First-principles data

According to HSE06, Li2Mg3Si2 [R3m] has a calculated band gap of 0.37 eV.

According to HSE06, Ba<sub>6</sub>SnSbN<sub>2</sub> [P-6m2] has a calculated band gap of 0.00 eV.

At the r2SCAN level, CaMnFeGe2 [P4/nmm] shows a calculated band gap of 0.00 eV.

According to r²SCAN+rVV10, monoclinic SmSb3Se6 [P21/m] (remark: 4f levels left out) has a calculated band gap of 0.87 eV.

According to G0W0 with spin-orbit coupling, Pb<sub>3</sub>ZrTi<sub>2</sub>O<sub>9</sub> [Pmm2] has a calculated band gap of 3.74 eV.

At the r2SCAN level, Ag3SiTe4 [I-42m] shows a calculated band gap of 0.00 eV.

At the HSE06 level, Lu2CCl2 [R-3m] shows a calculated band gap of 1.70 eV.

According to HSE06, CsGeTaS<sub>5</sub> [P-1] has a calculated band gap of 1.71 eV. When CsGeTaS5 (triclinic) is measured, the band gap is 1.99 eV.